Sc5Si3/Si(110) contact, with segregated As; r²SCAN with HSE06 band edges (remark: this method failed its lab check); n-type barrier height 0.27 eV; p-type barrier height 0.85 eV
P63/mmc Sr(0001) on R-3m Ba3As2O8(0001); r²SCAN+rVV10 with HSE06 band edges (remark: this method failed a lab check: a barrier's change between two metals on one substrate); n-type barrier height 0.69 eV; p-type barrier height 5.58 eV
Sc/InGaP2(110) contact; r²SCAN with HSE06 band edges (remark: this method failed a lab check: a barrier's change between two contacts on one III–V crystal; this method failed a lab check: a barrier's change between two nitrides or other such compounds on Si or Ge); n-type barrier height 0.82 eV; p-type barrier height 0.91 eV
Sn/ZnO(0001) contact; r²SCAN with HSE06 band edges (remark: this method failed its lab check); n-type barrier height 0.26 eV; p-type barrier height 2.23 eV
Sn4As3/AlGaN2(000-1) contact; r²SCAN with HSE06 band edges (remark: this method failed its lab check); n-type barrier height 1.64 eV; p-type barrier height 2.54 eV
Bi/AlN(10-10) contact; r²SCAN with HSE06 band edges (remark: this method failed its lab check); n-type barrier height 2.81 eV; p-type barrier height 2.80 eV
film of Nb3Au(100) on Y3TaO7(010); r²SCAN+rVV10 with HSE06 band edges (remark: this method failed a lab check: a barrier's change between two metals on one substrate); n-type barrier height 0.88 eV; p-type barrier height 4.18 eV
TiSi/Ge(110) contact; r²SCAN with HSE06 band edges; n-type barrier height 0.53 eV; p-type barrier height 0.12 eV
TaPt3 on InGaAs2(001); r²SCAN with HSE06 band edges (remark: this method failed its lab check); n-type barrier height -0.02 eV; p-type barrier height 0.54 eV
film of ThN(111) on trigonal SiO2(10-10); r²SCAN+rVV10 with HSE06 band edges (remark: this method failed a lab check: a barrier's change between two metals on one substrate); n-type barrier height 2.27 eV; p-type barrier height 5.59 eV
Ti(0001)–monolayer InSe interface; r²SCAN+rVV10 with HSE06 band edges (remark: the sheet didn't stay whole; this method failed a lab check: a barrier's change between two contacts, against spectra); n-type barrier height 1.032 eV; p-type barrier height 1.38 eV
NbCr2/c-BN(001) contact; r²SCAN with HSE06 band edges (remark: this method failed its lab check); n-type barrier height 3.52 eV; p-type barrier height 2.26 eV
ScSi/AlN(10-10) contact; r²SCAN with HSE06 band edges (remark: this method failed its lab check); n-type barrier height 2.79 eV; p-type barrier height 2.82 eV
MgY/Si(100) contact; r²SCAN with HSE06 band edges (remark: this method failed its lab check); n-type barrier height 0.06 eV; p-type barrier height 1.06 eV
EuSi2 on β-Ga2O3(100); r²SCAN with HSE06 band edges (remark: this method failed its lab check); n-type barrier height 0.08 eV; p-type barrier height 4.11 eV
SrGe/Ge(100) contact; r²SCAN with HSE06 band edges; n-type barrier height 0.50 eV; p-type barrier height 0.16 eV
O_As at the As-terminated ErAs(001)/GaAs(001) interface, 1.56 x 10^14 cm^-2; hybrid DFT (HSE06) (remark: the Fermi level reaches a band edge; a lone dopant may differ; an idealized interface; the same calculation in r2SCAN failed its lab check on Si and Ge); electron Schottky barrier height 1.30 eV; hole Schottky barrier height 0.05 eV
ScRu on Ga2AsP(001); r²SCAN with HSE06 band edges (remark: this method failed its lab check); n-type barrier height 0.80 eV; p-type barrier height 1.01 eV
Y5Ge3/InAlAs2(001) contact; r²SCAN with HSE06 band edges (remark: this method failed its lab check); n-type barrier height 0.23 eV; p-type barrier height 1.13 eV
film of NdSb(100) on Ba2ZrO4(001); r²SCAN+rVV10 with HSE06 band edges (remark: this method failed a lab check: a barrier's change between two metals on one substrate; 4f levels left out); n-type barrier height 1.10 eV; p-type barrier height 3.51 eV
BePd/AlGaN2(000-1) contact; r²SCAN with HSE06 band edges (remark: this method failed its lab check); n-type barrier height 1.90 eV; p-type barrier height 2.28 eV
Cu2As/GaN(10-10) contact; r²SCAN with HSE06 band edges (remark: this method failed its lab check); n-type barrier height 1.10 eV; p-type barrier height 2.05 eV
film of TiW(111) [bcc (111)] on hexagonal ZnS(0001)A [4H polytype]; r²SCAN+rVV10 with HSE06 band edges (remark: this method failed a lab check: a barrier's change between two metals on one substrate); n-type barrier height 1.13 eV; p-type barrier height 2.31 eV
YZn/4H-SiC(000-1) contact; r²SCAN with HSE06 band edges (remark: this method failed its lab check); n-type barrier height 2.24 eV; p-type barrier height 0.90 eV
YPt3/3C-SiC(110) contact; r²SCAN with HSE06 band edges (remark: this method failed its lab check); n-type barrier height 0.54 eV; p-type barrier height 1.69 eV
monolayer ZrSe2 on Ir(100); r²SCAN+rVV10 with HSE06 band edges (remark: the sheet didn't stay whole; this method failed a lab check: a barrier's change between two contacts, against spectra); n-type barrier height 0.752 eV; p-type barrier height 0.29 eV
a-Al0.8Mg0.2O1.4/GaN interface; r²SCAN with hybrid band edges (remark: a learned potential made the glass; this method failed a lab check: barrier for electrons); conduction band offset E_c(Al0.8Mg0.2O1.4) − E_c(GaN) 2.438 eV
amorphous Sc0.9Al0.1O1.5 on Ge; r²SCAN with hybrid band edges (remark: a learned potential made the glass; this method failed its lab check); conduction band offset E_c(Sc0.9Al0.1O1.5) − E_c(Ge) 2.699 eV; valence band offset E_v(Ge) − E_v(Sc0.9Al0.1O1.5) 2.643 eV
film of As(0001) on YI3(0001); r²SCAN+rVV10 with HSE06 band edges (remark: this method failed a lab check: a barrier's change between two metals on one substrate); n-type barrier height 0.98 eV; p-type barrier height 2.40 eV
AlN(11−20) (wurtzite structure) covered by In(101); r²SCAN+rVV10 with HSE06 band edges; n-type barrier height 2.62 eV
Pm-3m Ni3Si(111) on P63/mmc MoTe2(0001); r²SCAN+rVV10 with HSE06 band edges (remark: this method failed a lab check: a barrier's change between two metals on one substrate); n-type barrier height 0.33 eV; p-type barrier height 0.88 eV
ZrW2/diamond(111) contact; r²SCAN with HSE06 band edges (remark: this method failed its lab check); n-type barrier height 3.98 eV; p-type barrier height 1.32 eV